| crystal | space group | case | theory | strain energy [meV atom⁻¹] | axial stress under uniaxial loading (tensile positive) [GPa] |
|---|---|---|---|---|---|
| pyrochlore yttrium hafnate | - | +1% [110] uniaxial strain | GGA-PBE | 0.879 | 2.307 |
| Sc3InN4 | P4/mmm | +2% uniaxial strain along [100], other dimensions held | PET-MAD-S 1.6 (machine-learned potential) | 5.492 | 7.401 |